r2SCAN run on YAgAuZn [F-43m] finished: imaginary part of the dielectric constant due to interband transitions at 3 eV = 6.5, imaginary part of the dielectric constant due to interband transitions at 5 eV = 8.2
r2SCAN run on Ag₂AuAl [C2/m] finished: imaginary part of the dielectric constant due to interband transitions at 0.5 eV = 47, imaginary part of the dielectric constant due to interband transitions at 0.75 eV = 35, imaginary part of the dielectric constant due to interband transitions at 1 eV = 22, imaginary part of the dielectric constant due to interband transitions at 1.25 eV = 17, imaginary part of the dielectric constant due to interband transitions at 1.5 eV = 11, imaginary part of the dielectric constant due to interband transitions at 2 eV = 12